Simulation summary

1. InGaZnO4 (amorphous, quench rate = 270 K/ps), O atom (bonded to 1 In, 1 Ga and 1 Zn; 2.83 Å from the defect) at an O vacancy (charge +2; the missing O was bonded to 2 In and 1 Zn; nearest metals Zn at 2.0 Å, In at 2.5 Å, In at 2.6 Å, Zn at 2.8 Å and Zn at 3.0 Å): HSE06 on r2SCAN geometries (remark: such values missed their lab check; a learned potential made the glass; includes a lasting rearrangement of the glass) quadrupole coupling C_Q of ¹⁷O 6.05 MHz
2. amorphous In-Ga-Zn oxide (In:Ga:Zn = 5:1:6), O atom (bonded to 4 In and 1 Ga; to 3 In and 1 Ga without the defect; 3.53 Å from the defect) at interstitial H (charge -1; as a hydroxyl; nearest metals Zn at 2.3 Å, In at 2.6 Å, In at 2.8 Å, Zn at 2.9 Å and In at 2.9 Å): DFT (r2SCAN) (remark: such values missed their lab check; a learned potential made the glass; it may ionize in a larger cell; metals trap two of the electrons, and in HSE06 such forms are almost never as stable as charge +1; the sign means little, as η is near 1) quadrupole coupling C_Q of ¹⁷O 2.82 MHz, field-gradient asymmetry η 0.95
3. a-InGaZnO (In:Ga:Zn = 3:1:1), O atom (bonded to 2 In and 1 Ga at 1.84 to 2.10 Å), non-defective cell, melt-quench realization 1: r2SCAN with semicore states (remark: such values missed their lab check; a learned potential made the glass) quadrupole coupling C_Q of ¹⁷O 5.51 MHz
4. a-InGaZnO (In:Ga:Zn = 3:1:2), O atom (of a hydroxyl; neighbours Zn at 1.94 Å (which has 4 O), In at 2.13 Å (6 O), In at 2.31 Å (5 O); H at 1.046 Å; 1.05 Å from the defect) at interstitial H (charge +1; as a hydroxyl; nearest metals Zn at 2.3 Å, Zn at 2.4 Å, In at 2.6 Å, In at 2.6 Å and In at 2.8 Å): DFT (r2SCAN) (remark: such values missed their lab check; a learned potential made the glass) quadrupole coupling C_Q of ¹⁷O -2.44 MHz, field-gradient asymmetry η 0.62
5. a-InGaZnO (In:Ga:Zn = 4:1:1), O atom (bonded to 3 In and 1 Zn; 3.40 Å from the defect) at an O vacancy (charge 0; the missing O was bonded to 3 In and 1 Zn; nearest metals In at 1.7 Å, In at 2.1 Å, Zn at 2.3 Å, In at 2.4 Å and Zn at 3.3 Å): HSE06 on r2SCAN geometries (remark: such values missed their lab check; a learned potential made the glass; it may ionize in a larger cell) quadrupole coupling C_Q of ¹⁷O 1.96 MHz
6. a-InGaZnO (In:Ga:Zn = 1:3:2), O atom (bonded to 1 In and 2 Ga; 2.12 Å from the defect) at interstitial H (charge +1; as a hydroxyl; nearest metals Zn at 2.4 Å, In at 2.5 Å, In at 2.8 Å, Ga at 2.9 Å and Zn at 2.9 Å): LAK on r2SCAN geometries (remark: such values missed their lab check; a learned potential made the glass) quadrupole coupling C_Q of ¹⁷O 4.04 MHz
7. amorphous In-Ga-Zn oxide (In:Ga:Zn = 4:2:3), O atom (bonded to 4 In; 2.67 Å from the defect) at an O vacancy holding one H (charge -1; as H on metal; the missing O was bonded to 2 In and 2 Zn; nearest metals Zn at 1.8 Å, Zn at 1.9 Å, In at 2.1 Å, In at 2.5 Å and Zn at 3.6 Å): DFT (r2SCAN) (remark: such values missed their lab check; a learned potential made the glass; it may ionize in a larger cell; metals trap two of the electrons, and in HSE06 such forms are almost never as stable as charge +1) quadrupole coupling C_Q of ¹⁷O 1.75 MHz, field-gradient asymmetry η 0.27
8. amorphous oxide of In and Zn in the atomic ratio 5:1, O atom (bonded to 4 In at 2.17 to 2.31 Å) (the higher in coupling of 2 such), non-defective cell, melt-quench realization 2: HSE06 on r2SCAN geometries (remark: such values missed their lab check; a learned potential made the glass; the sign means little, as η is near 1) quadrupole coupling C_Q of ¹⁷O 1.82 MHz